DFT results

We ran LDA on CaPb4Se5 in I4/m (remark: doubtful: it includes the strain energy of another functional's geometry) and found that its formation energy per atom is -0.81 eV/atom.
We ran SevenNet-l3i5 (machine-learned potential) on Mg4Co8Al3Si in Pm-3m and found that its formation energy per atom is -0.29 eV/atom.
We ran HSE06 on La2Co2Pb in R-3m, #166 and found that its formation energy per atom is 0.23 eV/atom.
We ran r²SCAN on Si3NbC2N2 in R3m, #160 and found that its formation energy per atom is -0.10 eV/atom.
We ran GGA-PBEsol on Ir5RhCo10 in C222, #21 and found that its formation energy per atom is 0.04 eV/atom.
When La2Mn2CSi2 in C2/m, #12 is calculated with PET-OMat-S (machine-learned potential), the formation energy per atom is -0.57 eV/atom.
When PdSe in Fm-3m, #225 is calculated with RPA@r2SCAN, the formation energy per atom is -0.21 eV/atom.
We ran r²SCAN on SrMnNiGe2 in C2, #5 (remark: doubtful: it includes the strain energy of another functional's geometry) and found that its formation energy per atom is -0.40 eV/atom.
We ran LDA on Re3S2Se2Te2 in P3m1, #156 (remark: doubtful: it includes the strain energy of another functional's geometry) and found that its formation energy per atom is -0.09 eV/atom.
When Au4Ag5 in I4/mmm is calculated with OFR2 (remark: doubtful: it includes the strain energy of another functional's geometry), the formation energy per atom is -0.05 eV/atom.
When BaRuN3 in Pmc21, #26 is calculated with PET-OMAD-S (machine-learned potential), the formation energy per atom is -0.31 eV/atom.
When TaSTe in F-43m is calculated with PET-OMat-S (machine-learned potential), the formation energy per atom is -0.68 eV/atom.
We ran r2SCAN+rVV10 on Al2In4SbPAs4 in Cm, #8 and found that its formation energy per atom is -0.39 eV/atom.
When NbOBr2I in C2, #5 is calculated with r2SCAN+D3(BJ) (remark: doubtful: it includes the strain energy of another functional's geometry), the formation energy per atom is -1.64 eV/atom.
We ran r²SCAN on Sr3Zn6Ga3PbGe2 in Fmm2, #42 and found that its formation energy per atom is -0.41 eV/atom.
When Ti3V2C3N2 in I4/mmm, #139 is calculated with MACE-MPA-0 (machine-learned potential), the formation energy per atom is -1.06 eV/atom.
When Hf4AuIn3 in I4/mmm, #139 is calculated with BEEF-vdW, the formation energy per atom is -0.17 eV/atom.
We ran GGA-PBEsol on MgPd5Al4 in P4/mmm, #123 and found that its formation energy per atom is -0.88 eV/atom.
We ran GGA-PBEsol on Pd2NiSi4 in C2/m, #12 (remark: doubtful: it relaxed to a cell whose proportions differ from the given one's by over 8%) and found that its formation energy per atom is -0.40 eV/atom.
We ran SCAN+rVV10 on Li2PbGeS3Se in Cmc21, #36 (Cm site ordering, fraction of unlike pairs = 39%) (remark: doubtful: it includes the strain energy of another functional's geometry) and found that its formation energy per atom is -0.93 eV/atom.
When Rh5Zn4Al in P4/mmm, #123 is calculated with SCAN+rVV10 (remark: doubtful: it includes the strain energy of another functional's geometry), the formation energy per atom is -0.60 eV/atom.
When YbRu3B2 in P6/mmm, #191 is calculated with r²SCAN (remark: doubtful: two programs disagree under PBEsol), the formation energy per atom is -0.43 eV/atom.
When Nb4WSe10 in R3m, #160 is calculated with BEEF-vdW (remark: doubtful: it includes the strain energy of another functional's geometry), the formation energy per atom is -0.74 eV/atom.
When Ta5W in P-3m1, #164 is calculated with RPA@r2SCAN, the formation energy per atom is -0.01 eV/atom.
When Ni2CuIn5 in Imm2 is calculated with rMS-RPBEl (remark: doubtful: it includes the strain energy of another functional's geometry), the formation energy per atom is 0.02 eV/atom.
When CoAu6Al in P4/mmm, #123 is calculated with PET-OMat-S (machine-learned potential) (remark: not the ground state), the formation energy per atom is -0.01 eV/atom.
We ran MACE-MPA-0 (machine-learned potential) on NaBaAgHfS4 in P-421m and found that its formation energy per atom is -1.33 eV/atom.
When Cd4AgAl3 in P4/mmm, #123 is calculated with vdW-DF3-opt1, the formation energy per atom is 0.09 eV/atom.
When Pd5SnP in P4/mmm is calculated with GGA-PBEsol, the formation energy per atom is -0.59 eV/atom.
When TiPdPb in F-43m, #216 is calculated with r²SCAN, the formation energy per atom is -0.39 eV/atom.
We ran rev-vdW-DF2 on HfMo3Se2Te6 in P3m1, #156 and found that its formation energy per atom is -0.45 eV/atom.
We ran LDA on Hf5Al3 in I4/mcm, #140 (remark: doubtful: it includes the strain energy of another functional's geometry) and found that its formation energy per atom is -0.28 eV/atom.